Simulation summary

formula, case, functional, remark, result
bare β-Si3N4(0001), "C atom (in C4F5; bonded to 2 F and 2 C) of reacted octafluorocyclobutane (split into C4F5 (on N and Si) and 3 × F (on Si)), coverage 0.67 per nm²", r2SCAN+rVV10, "the surface is metastable, as it has a lower form; other products may be lower", minimum bond distance r_min(C–F) 1.31 Å; maximum C–F bond length 1.57 Å; minimum bond distance r_min(C–C) 1.45 Å; maximum C–C bond length 1.59 Å; height above the topmost non-hydrogen atom of the adsorbate-free surface 1.9 Å
"hydroxylated bixbyite Y2O3(111), with 3.1 bridging OH per nm²", "C atom (in C5HF6O2; bonded to 3 F and C; one of 2 alike) of reacted hexafluoroacetylacetone (enol) (split into C5HF6O2 (on Y) and H (on O)), coverage 0.52 per nm²", r2SCAN+rVV10, other products may be lower, minimum bond distance r_min(C–F) 1.34 Å; maximum C–F bond length 1.35 Å; r(C-C) 1.54 Å; height above the topmost non-hydrogen atom of the adsorbate-free surface 2.5 Å
"hydroxylated wurtzite ZnO(10-10) with 3.0 terminal OH, 3.0 bridging OH and 3.0 H2O per nm²", "C atom (in C5HF6O2; bonded to 3 F and C; one of 2 alike) of reacted hexafluoroacetylacetone (enol) (split into C5HF6O2 (on Zn) and H (on O)), adsorption density 0.75 nm⁻²", r2SCAN+rVV10, other products may be lower, minimum bond distance r_min(C–F) 1.34 Å; maximum C–F bond length 1.35 Å; r(C-C) 1.54 Å; height above the topmost non-hydrogen atom of the adsorbate-free surface 2.3 Å